With rev-vdW-DF2, we obtain for cyclo[C(CH2CH3)(O)CHCHCHCHCH] adsorbed on Mo(321) a minimum adsorbate–surface C–Mo distance of 2.23 Å, a minimum adsorbate–surface O–Mo distance of 2.09 Å, a longest intra-adsorbate C-C bond length of 1.56 Å and a C-O bond length of the adsorbed species of 1.49 Å.